Simulation summary

Compound & System & Theory & Shortest Zr-O distance, centre to ligand [angstrom] & Longest Zr–O coordination distance at the Zr center [angstrom] & q(Zr) of the central atom, IAO [e] & Q_Bader of the central Zr [e] \\
\hline
gaseous Zr(OMe)4(thf) & thf: tetrahydrofuran & PBE0-D3(BJ) & 1.925 & 2.436 & 1.61 & 2.66 \\